| Compound | System | Theory | Remark | Computed band gap (counting any defect levels) [eV] |
|---|---|---|---|---|
| GaN with dual cation substitution by Mg (25%) and Nb (12.5%) in the layered-hexagonal (h-BN-type) phase, layers held planar | σ = 0, single SQS configuration, Ga₃₀Mg₁₂Nb₆N₄₈ | DFT (r2SCAN) | the same calculation in HSE06 missed its lab check | 1.29 |